Calculated properties

[DFT-PBEsol] Ni at the Σ9 (114)[1-10] symmetric tilt grain boundary in fcc Rh, substitutional at Rh site, 3.26 solute atoms/nm² (remark: the functionals differ on the solute's moment): Ni impurity moment = 0.06 μ_B